Computed values

cleavage of the Al–N(CH3)2 bond in adsorbed Al(N(CH3)2)F2, yielding AlF2* + N(CH3)2*, on Al/Co-terminated CoAl(110) was studied in harmonic transition-state theory on RPBE//rev-vdW-DF2, where its log₁₀ of the forward rate constant k_f (s⁻¹) at 200 °C equals 4.4, its log₁₀ of the forward rate constant k_f (s⁻¹) at 300 °C equals 5.8, its log₁₀ of the forward rate constant k_f (s⁻¹) at 400 °C equals 6.9, its log₁₀(k_−1/s⁻¹), reverse step, per site with θ = 1 for each reacting adsorbate, T = 300 °C equals 8.4 and its log10 of the probability of reaction per surface impingement from the gas at 300 °C equals -3.3.
layered hexagonal GaN doped with 33.3 cat% In, held flat (epitaxially strained to the (0001) plane of the wurtzite phase at -1% biaxial strain, single Ga32In16N48 SQS) was studied in r2SCAN (remark: not checked against measurements), where its relative energy with respect to the wurtzite film equals 551.7 meV per formula unit.
N_O in low-density a-InGaZnO4 (5.24 g/cm³) (charge +1, as N bonded to an O, with O bonded to Ga at 1.99 Å, Ga at 2.02 Å, and N bonded to Ga at 1.86 Å, Ga at 1.88 Å, Zn at 1.98 Å) was studied in r2SCAN (remark: a learned potential made the glass), where its O-N bond length equals 1.588 angstrom, its highest defect-mode frequency in the harmonic, fixed-host approximation equals 775 cm-1, its q_Bader of that O equals -0.88 e and its q_Bader of that N equals -0.94 e.
the gas-phase ion-pair formation e⁻ + ZrO2 → ZrO⁺ + O⁻ + e⁻ was studied in ωB97M-V//ωB97X-D3(BJ) (remark: not checked against measurements), where its 0 K thermochemical threshold energy equals 11.60 eV.
Within r2SCAN+rVV10, EtNH2 adsorbed on bare Mo(110) (0.89 intact molecules per nm²) (remark: this method missed its lab check) is found to have an E_ad (negative values indicate attraction to the surface) of -1.46 eV.
An O atom (bonded to 1 In, 2 Ga and 1 Zn; to 2 Ga and 1 Zn without the defect; 2.87 Å from the defect) at an O vacancy holding one H (charge -1; as H on metal; the missing O was bonded to 3 In and 1 Ga; nearest metals Ga at 1.6 Å, In at 2.2 Å, In at 2.4 Å, In at 2.5 Å and Ga at 3.4 Å) in In-Ga-Zn oxide (amorphous, 2:1:2 metal atomic ratio) was studied in r2SCAN (remark: not checked against measurements; a learned potential made the glass; it may ionize in a larger cell; metals trap two of the electrons, and in HSE06 such forms are almost never as stable as charge +1; includes a lasting rearrangement of the glass; without the cell's charged background, about 0.2 eV higher per unit of positive charge; with the core hole its sign may differ), where its ΔE_B(O 1s, initial state) with respect to the pristine-film O average equals 0.46 eV and its initial-state chemical shift of the O 1s XPS binding energy from the same atom's defect-free value equals 0.56 eV.
A pair made of a P-for-Si substitution and an O-for-N substitution (PSi–ON) in β-Si3N4 in P6_3/m (energetically preferred configuration in each charge state) was studied in HSE06 (remark: not checked against measurements), where its Fermi level above E_V at which the stable charge state changes between 0 and -2, for a hydrostatic volume change of -1.5% equals 4.592 eV, its Fermi level above E_V at which the stable charge state changes between 0 and -2, for a hydrostatic volume change of +1.5% equals 4.469 eV, its (0/-2) charge transition level above the VBM at -2% biaxial strain in the (001) plane equals 4.491 eV, its (0/-2) charge transition level above the VBM at +2% biaxial strain in the (001) plane equals 4.549 eV, its (0/-2) charge transition level above the VBM at -1% strain under uniaxial stress along [100], most favorable defect orientation equals 4.536 eV and its (0/-2) charge transition level above the VBM at +1% strain under uniaxial stress along [100], most favorable defect orientation equals 4.547 eV.
the reaction 1/2 [RhCl(PF3)2]2(g) → Rh(s) + 2 PF3(g) + Cl(g) was studied in rev-vdW-DF2 (remark: this method missed its lab check, putting depositions too far uphill), where its reaction energy (electronic) equals 3.33 eV, its Gibbs free energy change at 200 °C for gaseous reactants and products each at 1 bar equals 1.44 eV, its Gibbs free energy change at 300 °C for gaseous reactants and products each at 1 bar equals 1.08 eV and its Gibbs free energy change at 400 °C for gaseous reactants and products each at 1 bar equals 0.72 eV.
Within DD-PBE0 on r2SCAN geometries, an Ru atom dissolved interstitially in amorphous Y2Si2O7 (net charge 0, mean of the cells) (remark: not checked against measurements; a learned potential made the glass; a saddle is unconfirmed) is found to have a ΔE‡ for 10 Å migration from the lowest-energy site of 2.67 eV.
Within HSE06 on r2SCAN geometries, an O atom (bonded to 3 In and 1 Zn; 3.14 Å from the defect) at interstitial H (charge -1; as a hydroxyl; nearest metals In at 2.6 Å, In at 2.6 Å, Zn at 2.7 Å, In at 2.7 Å and Zn at 2.7 Å) in a-InZnO (In:Zn = 1:1) (remark: such values missed their lab check; a learned potential made the glass; the structure isn't a minimum in HSE06; it may ionize in a larger cell; metals trap two of the electrons, and in HSE06 such forms are almost never as stable as charge +1; includes a lasting rearrangement of the glass) is found to have a ¹⁷O C_Q of 2.24 MHz.
Sn in place of Al at the 180° domain wall on (11-20) in wurtzite AlN (the armchair inversion boundary, charge +1, one defect per 107 Å² of wall) was studied in HSE06 on r2SCAN+rVV10 geometries (remark: not checked against measurements; uncorrected for its images' field, which can attract the wall), where its defect binding energy at the domain wall, where positive values favor binding equals -0.001 eV and its absolute value of the defect energy difference between the two domains equals 0.000 eV.
Within r2SCAN on r2SCAN+rVV10 geometries, a C atom (bonded to H and 2 O) of intact adsorbed HCOOH on 0.25 ML O(hcp)/Ru(0001)-(2×2) (surface coverage 0.99 nm⁻²) is found to have a C Bader charge (ground state) of 1.63 e, a Bader charge on core-ionised C, counting the hole's positive charge of 0.42 e and a Bader electrons gained by the adsorbate upon core-hole creation (overestimates the charge transfer) of 0.89.
rutile-phase TiO2 containing 1 Zn in place of Ti and 2 F in place of O per 8 formula units (lowest arrangement found, stress-free, space group C2/m, the ideal rutile cell's axes a ≤ b, single domain at 0 K and fixed strain) was studied in LDA (remark: the same calculation in r2SCAN+rVV10 missed its lab check; undoped rutile TiO2 comes out much too soft), where its directionally averaged static relative permittivity ε_r equals 88.4, its zero-frequency relative permittivity along a equals 87.5, its static relative permittivity along the b axis equals 87.5 and its static relative permittivity along the c axis equals 90.2.
Within ωB97M-V//ωB97X-D3(BJ), gaseous Rh(CO)(NO)⁺ (cation of: carbonyl(nitrosyl)rhodium) is found to have a multiplicity of the electronic ground state of 2.
CH3OH adsorbed on Co/Si-terminated CoSi2(110) was studied in detailed balance with unit sticking on rev-vdW-DF2 (remark: this method missed its lab check on binding energies), where its log₁₀ of the desorption rate coefficient in s⁻¹ at 200 °C equals 9.8, its log₁₀ of the desorption rate coefficient in s⁻¹ at 300 °C equals 10.9 and its log₁₀ of the desorption rate coefficient in s⁻¹ at 400 °C equals 11.5.
Within ωB97M-V//ωB97X-D3(BJ), dissociative electron capture by gaseous SeO2Cl to give SeO2 + Cl⁻ (remark: not checked against measurements) is found to have a 0 K thermochemical threshold energy of -2.98 eV.